r2SCAN meta-GGA run on lithium superoxide [R-3m] (remark: the magnetic order is undecided) finished: largest atomic moment = 0.33 μB, magnetisation = 0.00 T, size of the spin polarisation at Fermi level = 0.00 %, lead of parallel spins over the best other order = -2 meV per magnetic atom